Simulation summary

InAuO (Cmme) was studied in PBEsol, where its lattice parameter along the a axis equals 6.197 Å, its b equals 8.470 Å, its lattice parameter c equals 4.510 Å, its mass per unit volume equals 9.198 g/cc and its avg. NN distance r_NN equals 2.118 Å. MoNbN₂ (P-3m1, #164) ([0001] axis strained uniaxially by +3%) was studied in r2SCAN, where its DOS within ~0.2 eV of E_F equals 0.408 states/eV per atom. SnHg₂SrO₅ (P3m1, #156) was studied in MS2, where its calculated energy gap equals 0.0 eV. HgZn₃Se₄ (Pm, #6) (biaxially strained by -0.5% in the (010) plane) was studied in Stillinger-Weber (force field), where its atomic volume equals 24 Å3/atom. TaNb₂VO₈ (P2/m, #10) was studied in PBE (remark: doubtful), where its total magnetic moment per atom equals 0.2 Bohr magnetons per atom. GaInY₆N₈ (C2/m, #12) was studied in PBE, where its mean distance d_avg of the 6 nearest atoms from the In site equals 2.375 Å. Zn₄SSe₂Te (Ama2, #40) was studied in PET-OMat-S (machine-learned potential), where its incompressibility equals 54 GPa. Within WC, ReMoTe₄ (P-6m2, #187) is found to have a DOS within ~0.2 eV of E_F of 0.602 states/eV per atom, a spin polarization P close to the Fermi level of 19.55 % and a largest atomic spin magnetic moment of 0.352 μB.